Computed values

crystal; space group; system; method; remark; result
In6 cluster on H-terminated Si(111) (one H per top Si atom); -; lowest form found, unreacted with the surface; rev-vdW-DF2; "the same calculation in r2SCAN+rVV10 missed its lab check; a larger cell may hold a lower, longer shape; rests on an intact structure that is metastable against reacting with the surface"; "E_(N−1) + E1 − EN (adsorbed clusters and isolated adatom) 1.56 eV; reaction energy for dissociation into adsorbed fragments of 4 and 2 atoms 2.10 eV; reaction energy for dissociation into adsorbed fragments of 3 and 3 atoms 2.68 eV"
amorphous InGaZnO4 with 6.9 OH per nm²; -; "MoO2Cl2 adsorbed on a full inhibitor layer of butanethiol (bound by BuSH + OH* → C4H9S* + H2O; 5.2 per nm²), less one molecule per cell,, 1.16 nm² cell"; r2SCAN+rVV10; "one patch of a glass that a learned potential made; the slab has a lower form"; "d_min(Mo_molecule–S_inhibitor) 2.52 angstrom; height of the precursor Mo atom above the topmost heavy atom of the undisturbed layer -2.2 angstrom; total Bader charge of the adsorbed molecule -0.32 e"
OH-terminated amorphous HfO2 (6.7 OH nm⁻²); -; "reaction O-H* + Hf(NEtMe)4 → O-Hf(NEtMe)3* + HNEtMe (Hf(NEtMe)4 = tetrakis(ethylmethylamido)hafnium) at a full inhibitor layer of (dimethylamino)trimethylsilane (bound by SiMe3(NMe2) + H* → SiC3H9* + C2H7N; 2.5 per nm²), less one molecule per cell,, 1.19 nm² cell"; optB88-vdW//r2SCAN+rVV10; "not checked against measurements; one patch of a glass that a learned potential made; the top may be a constrained point on the way into the layer"; "transition-state energy referenced to the reactants at infinite separation -0.76 eV; ΔETS, inhibited minus uninhibited surface, each at its best site 1.42 eV"
bixbyite In2O3; Ia-3; N on O's site next to a vacancy of In, charge +2, on the In site with 6 O at 2.13 to 2.23 Å, atom: O with 1 N at 1.26 Å and 1 In at 2.39 Å, 1.3 Å from the defect; HSE06 ΔSCF on r2SCAN geometries; such values missed their lab check; O 1s binding energy shift with respect to the pristine bulk 4.15 eV
the gas-phase dissociative ionization e⁻ + TiCpF → TiF⁺ + Cp + 2 e⁻; -; -; PBE0-D3(BJ)//ωB97X-D3(BJ); not checked against measurements; thermochemical threshold Eth(0 K) 11.34 eV
the reaction CHOH* → COH* + H* on Al-terminated θ-CuAl2(001); -; -; harmonic transition-state theory on r2SCAN+rVV10//rev-vdW-DF2; the same calculation in rev-vdW-DF2 missed its lab check on barriers; "log10 of the forward rate coefficient in s⁻¹ at 200 °C -6.0; log10 of the forward rate coefficient in s⁻¹ at 300 °C -2.5; log10 of the forward rate coefficient in s⁻¹ at 400 °C -0.1; base-10 logarithm of the per-site reverse rate constant in s⁻¹ at 300 °C and unit coverages 6.9"
cleavage of the Si–O bond in the Hf silicate model cluster Si(OH)3-OHf(OH)3 by aqueous OH⁻; -; 3 further explicit waters, etchant at 1 mol/L, associative path; ωB97M-V/C-PCM//B3LYP-D4; "this method missed its lab check; the change with temperature is unreliable; the metal has fewer neighbors than in many solids, so may react far more easily than its film; the metal may hold too few waters; forms with a further bridge, which can be much lower, were left out"; common logarithm of the transition-state theory (TST) rate per bond per second in 1 molar etchant at 80 °C 0.9
C2H5 adsorbed on Si-terminated t-MoSi2(112); -; -; rev-vdW-DF2; this method missed its lab check; formation energy w.r.t. CH4(g) + H2(g) 0.22 eV
monoclinic ZrO2, space group P21/c, doped with yttrium (6.25% of cation sites) and containing 1.56% compensating oxygen vacancies; -; clamped to the polar phase's (001) plane at +2% biaxial strain, in its own lowest orientation, one quasi-random Zr30Y2O63 cell; HSE06 on r2SCAN+rVV10 geometries; not checked against measurements; calculated band gap (counting any defect levels) 5.11 eV
the aqueous cleavage of the Si-O bond of Si(OH)3-OH by H3PO4; -; 3 further explicit waters, etchant at 1 mol/L, associative path; r2SCAN-D4/SMD//B3LYP-D4; this method missed its lab check; "Gibbs energy change ΔG for forming the prereaction complex from the separated reactants at 25 °C 4.0 kJ/mol; G(TS1) − G(separated reactants) for Si–O formation at 25 °C 47.8 kJ/mol; G_rel of the 1st intermediate (adduct, T = 25 °C, referenced to separated reactants) 42.7 kJ/mol; ΔG(separated reactants → TS2) at 25 °C (H transfer) 52.1 kJ/mol; ΔG of the second intermediate vs. separated reactants (adduct, 25 °C) 40.9 kJ/mol; Gibbs energy ΔG of the Si–O bond-breaking transition state TS3 at 25 °C referenced to infinitely separated reactants 44.7 kJ/mol"
P-doped amorphous SiO2 (PSG) with eight Si atoms for every P atom (simulation cell Si32P4O74); -; one H2O molecule, at one cell's lowest site, centred 2.3 Å from the nearest atom of the undisturbed glass, closest contact H to O 2.00 Å, at rest; r2SCAN+rVV10; the glass is a bond-switching model; "highest harmonic eigenfrequency of the guest with the glass immobilised 3770 cm^-1; 2nd highest harmonic frequency of the guest (host atoms fixed) 3420 cm^-1; rigid-host harmonic frequency ω of guest mode 3 (in descending order of frequency) 1600 cm^-1; 4th highest guest harmonic frequency in the frozen-host approximation 720 cm^-1; 5th highest guest harmonic frequency in the frozen-host approximation 690 cm^-1; 6th highest guest harmonic frequency in the frozen-host approximation 400 cm^-1"
α-aluminium oxide; -; Cd incorporated on the Al sublattice, net spin 2 μB at charge +1 and 1 μB at charge 0; HSE06; such energies were too low in their lab check; "Eem^vert (e⁻ capture, initial q = +1) 6.34 eV; vertical optical ionization energy, electron to the conduction band, initial charge state 0 7.93 eV; vertical emission energy for recombination of a valence band hole with the defect in charge state 0 0.18 eV; vertical optical ionization energy, hole to the valence band, initial charge state +1 1.78 eV"
cyclo[C(CH2CH3)(SiCl)CHCHCHCH](ads) → cyclo[C(CH2CH3)(Si)CHCHCHCH](ads) + Cl(ads) on the mixed Ru/Si-terminated (110) surface of CsCl-structured RuSi; -; -; r2SCAN+rVV10//rev-vdW-DF2; the same calculation in rev-vdW-DF2 missed its lab check; forward activation barrier from the adsorbed reactant 1.06 eV
non-crystalline In–Ga–Zn oxide with [In]:[Ga]:[Zn] = 1:1:4; -; "In atom (bonded to 5 O; 3.40 Å from the defect) at an O vacancy holding two H (charge +2; as one H on metal and a hydroxyl; the missing O was bonded to 1 In and 3 Zn; nearest metals Zn at 1.9 Å, Zn at 2.0 Å, Zn at 2.4 Å, In at 2.6 Å and Ga at 3.1 Å)"; LAK on r2SCAN geometries; "such values missed their lab check, which had only other elements; a learned potential made the glass"; quadrupole coupling constant C_Q of ¹¹⁵In -272 MHz
CH2NH* → CH2N* + H* on Ru(10-11); -; -; optB88-vdW//rev-vdW-DF2; not checked against measurements; reaction energy with each species adsorbed separately -0.27 eV
gas-phase EI fragmentation pathway RhF(CO)3 + e⁻ → [RhF(CO)2]⁺ + CO + 2e⁻; -; -; ωB97M-V//ωB97X-D3(BJ); not checked against measurements; thermochemical threshold Eth(0 K) 10.45 eV
gaseous BCl3(NHMe2); -; name: trichloro(dimethylamine)boron; ωB97X-D3(BJ); -; "net Hirshfeld charge on the B atom 0.08 e; per-atom Cl Hirshfeld charge -0.16 e; Hirshfeld charge on the dimethylamine ligand 0.40 e"
interfacial H at coincident Ru(0001)/low-quartz SiO2(0001) (O-terminated); -; one solute atom per 0.82 nm², matched at 13:4 surface cells, rotated by 13.9°, SiO2 strained by -0.9% and -0.9%; r2SCAN; "not checked against measurements; an idealized interface, with no sites tried inside the SiO2; the fracture surfaces are metastable; the bare oxygen-rich face may have a lower form"; surface segregation energy of an interstitial solute from bulk Ru onto the Ru fracture surface (< 0 when bound) -0.95 eV
bare W(110); -; "reaction HfCl4 → HfCl3* + Cl* at a full inhibitor layer of 1,2-ethanedithiol (bound by ethanedithiol → C2H4* + 2 S* + H2; 2.0 per nm²), less one molecule per cell,, 1.48 nm² cell"; rev-vdW-DF2//r2SCAN+rVV10; "not checked against measurements; the inhibitors move aside, over an unknown barrier"; final-state energy with products adsorbed, relative to reactants at infinite separation -1.77 eV
gas-phase reaction TaI5 + H2 → TaHI4 + HI; -; -; transition-state theory on PBE0-D3(BJ); "not checked against measurements; the saddle lies below the separated products"; "log10(k′/s⁻¹), with k′ the pseudo-first-order rate constant at 100 Pa co-reactant and 200 °C -5.1; log10(k′/s⁻¹), with k′ the pseudo-first-order rate constant at 100 Pa co-reactant and 300 °C -3.6; log10(k′/s⁻¹), with k′ the pseudo-first-order rate constant at 100 Pa co-reactant and 400 °C -2.5"
free-standing (100) slab of monoclinic (P21/c) Hf0.5Zr0.5O2 with 6 cation layers; -; Hf and Zr in alternate planes, at -1.5% biaxial strain, bare; r2SCAN+rVV10; "not checked against measurements; the k-mesh can miss a band edge"; "IP (average of both sides) 7.54 eV; mean electron affinity of the two faces 3.39 eV; calculated band gap (counting any surface states) 4.15 eV"
orthorhombic silicon monophosphide; -; -; optB88-vdW//rev-vdW-DF2; not checked against measurements; formation energy (from solid Si and black phosphorus) -0.15 eV per atom
cubic SiC (3C, F-43m) with 3.7% of the silicon atoms replaced by boron (1.8×10²¹ cm⁻³); -; periodic array of neutral dopants, at the undoped r2SCAN lattice, site symmetry -43m; r2SCAN; not checked against measurements; "⟨dNN⟩ around B 1.776 angstrom; B offset from the regular lattice position 0.00 angstrom; mean bond distance between the atom to be replaced and its first neighbours in the perfect host crystal 1.887 angstrom"
Ni(111) with adsorbed AlHCl2; -; -; detailed balance with unit sticking on r2SCAN+rVV10//rev-vdW-DF2; "the same calculation in rev-vdW-DF2 missed its lab check on binding energies; some starts fell apart, so it may be short-lived"; "base-10 logarithm of the desorption rate constant in s⁻¹ at 200 °C -5.6; base-10 logarithm of the desorption rate constant in s⁻¹ at 300 °C -1.8; base-10 logarithm of the desorption rate constant in s⁻¹ at 400 °C 0.8"